We ran r2SCAN+rVV10 shifted to the HSE06 gap on C14H16N2NiO6 (P2_1/c) and found that its refractive index at 589 nm (along c) is 1.60, its refractive index at 589 nm (perpendicular to the bc plane) is 1.83 and its refractive index at 589 nm (along b) is 1.86.